First-principles data

Within detailed balance with unit sticking on optB88-vdW//rev-vdW-DF2, AlFI2(ads) on CoAl(110) with Al/Co termination (remark: the same calculation in rev-vdW-DF2 missed its lab check on binding energies; an adsorbate has partly split; some starts fell apart, so it may be short-lived) is found to have a log10 of the desorption rate constant in s⁻¹ (200 °C) of -17.0, a log10 of the desorption rate constant in s⁻¹ (300 °C) of -11.0 and a log10 of the desorption rate constant in s⁻¹ (400 °C) of -6.9.
The etch step HF(g) → F (on 1 Ti) + H (on 1 O) (HF splitting its H-F bond, starting over Ti and O) on hydroxylated anatase TiO2 (001) surface, 4.7 terminal OH nm⁻² (A = 1.28 nm² per surface cell) was studied in r2SCAN+rVV10 (remark: not checked against measurements), where its activation barrier (from the adsorbed state) equals 0.14 eV, its transition-state energy (relative to the separated reactants) equals -0.24 eV and its reverse barrier equals 0.38 eV.
Within r2SCAN on r2SCAN+rVV10 geometries, the reaction Al-N + H2O → Al-OH + H-N of one molecule with one Al-N bond in glassy Al3O3N (at one 1.87 Å Al–N bond selected for a low transition-state energy, attacked Al coordinated by 3 O and 1 N, leaving N by 4 Al at 87°, 116° and 129° to that bond) (remark: barely checked against measurements; a learned potential made the glass; other bonds change too; probably about 0.2 eV too low, to judge by coupled cluster on molecules; the search is unsure in glasses with a metal; the attacked bond doesn't fully break) is found to have a transition-state energy (relative to the free gas and the empty glass) of 0.56 eV.
Within scalar-relativistic MP2, an isolated pair of neutral B and Zr atoms (lowest electronic state found, head-on collision, by centre-of-mass energy) (remark: not checked against measurements) is found to have a distance of closest approach (at 1 eV) of 1.460 Å, a distance of closest approach (at 3 eV) of 1.384 Å, a distance of closest approach (at 10 eV) of 1.228 Å, a distance of closest approach (at 30 eV) of 1.033 Å, a distance of closest approach (at 100 eV) of 0.797 Å and a distance of closest approach (at 300 eV) of 0.577 Å.